DFT results

With HSE06, we obtain for GaAlNSb (space group P3m1) a calculated band gap of 0.00 eV. Calculations on Al<sub>2</sub>VTa (space group P4/mmm) with HSE06 yield a formation energy of -0.28 eV per atom. Calculations on silicon(IV) chloride (space group I-42m) with HSE06+D3 (remark: without LO-TO splitting) yield a highest zone-center phonon of 599 cm⁻¹. Calculations on Rh<sub>2</sub>IrTe<sub>3</sub>S<sub>6</sub> (space group C2/m) with PBEsol yield a formation energy of -0.32 eV per atom. Calculations on ordered Hg<sub>0.5</sub>Cd<sub>0.5</sub>Se<sub>0.75</sub>Te<sub>0.25</sub> (space group Pm) ((100) in-plane biaxial strain of +1.5%, no out-of-plane cell relaxation) with PET-OMAD-S+D3(BJ) (machine-learned potential) yield a lowest optical phonon at the zone centre (negative if imaginary) of 14.72 cm⁻¹. With r²SCAN+D3(BJ), we obtain for AsS<sub>2</sub> (space group C2/m) a calculated band gap of 1.16 eV. Calculations on B2 GaCo (shear strain of +4.5% between the [001] and [110] directions) with AM05 (remark: without LO-TO splitting) yield a highest zone-center phonon of 279 cm⁻¹. Calculations on AuRu<sub>2</sub>Y<sub>3</sub> (space group P4/mmm) with r2SCAN yield a volume of 20.7 Å³ per atom.